Calculated properties

Cs2Cu2ZrTe4 [C222], -0.75% biaxial strain in the (001) plane by revM11 → calculated E_g 6.22 eV
rhombohedral CoF6Mn [#148] by r2SCAN+rVV10 → net spin moment 0.00 μB per atom
trigonal S7SeSn2Zr2 [#156] by PET-OMAD-S+D3(BJ) (machine-learned potential) → lowest q = 0 optical phonon frequency ν_opt (minus sign if imaginary) 25.39 cm-1
Th4N2Bi2SO [C222], +1.5% biaxial strain in the (100) plane, other dimensions held by r2SCAN → calculated E_g 0.51 eV